Simulation summary

According to r2SCAN+rVV10, FeCl3 (space group Pnma) has a density of 2.86 g/cm³, an energy above competing phases of 43 meV/atom and a cohesive energy of 3.33 eV/atom. When FeCl3 (R-3) is measured, the density is 2.898 g/cm³ (298 K) and the cohesive energy is 1180.8 kJ/mol, or 3.0595 eV per atom (298.15 K, atomisation enthalpy at 298 K). At the LDA against the same mixture level, Rb$_{2}$CaH$_{4}$ (space group I4/mmm) (compare: mixture) shows an energy in LDA above the mixture of its competing phases of 30 meV per atom.